DFT results

compound	symmetry	functional	real part ε1 of the complex permittivity for 633 nm light	Im(ε) at 633 nm
rhombohedral Sc2PS	R-3m	DFT (r2SCAN)	4.6	3.7
HfCoIn5	P4/mmm	DFT (r2SCAN)	7.5	22
MgNiCu4Zn2	P4/mmm	DFT (r2SCAN)	-13	16
tetragonal SrCoP (strontium cobalt phosphide)	P4/nmm	r²SCAN+rVV10	-1.6	9.4